With GFN1-xTB (tight binding), we obtain for Ga2 In1 P3 (P3m1) ((0001) in-plane biaxial strain of +1.5%, no out-of-plane cell relaxation) an energy relative to the unstrained structure of 5.266 meV/atom and a mean biaxial stress (tension positive) of 2.317 GPa.

Calculations on O5 Ti1 W1 (Amm2) (biaxially strained by +2.4% in the (010) plane) with PBEsol+U yield an energy relative to the unstrained structure of 20.77 meV/atom and a mean biaxial stress (tension positive) of 10.15 GPa.

Calculations on hexagonal LaBr3 (P6_3/m) (biaxially strained by -1.2% in the (0001) plane) with PBEsol yield an energy relative to the unstrained structure of 0.999 meV/atom and a mean biaxial stress (tension positive) of -0.408 GPa.

With MACE-MPA-0+D3(BJ) (machine-learned potential), we obtain for ordered W0.25Mo0.75S1.75Te0.25 (P3m1) ((0001) in-plane biaxial strain of +2%, no out-of-plane cell relaxation) an energy relative to the unstrained structure of 13.40 meV/atom and a mean biaxial stress (tension positive) of 5.490 GPa.